Li3TiCo8Si4 in Pm-3m | r²SCAN (remark: doubtful: it includes the strain energy of another functional's geometry) | mixing enthalpy with respect to Fm-3m TiCo2Si and Fm-3m LiCo2Si -8.107 meV atom⁻¹